## 9R metallic lithium (R-3m)
PBEsol results
average DOS within approximately ±0.4 eV of the Fermi level: 0.449 states/eV per atom

## C15 Zn2Hf
r²SCAN+SOC results
average DOS within approximately ±0.4 eV of the Fermi level: 0.888 states/eV per atom

## rock-salt TaC (Fm-3m), P substituting for C, 1 in 16
PBE results
average DOS within approximately ±0.4 eV of the Fermi level: 0.299 states/eV per atom

## Nb2CO (R-3m)
LDA results
average DOS within approximately ±0.4 eV of the Fermi level: 0.350 states/eV per atom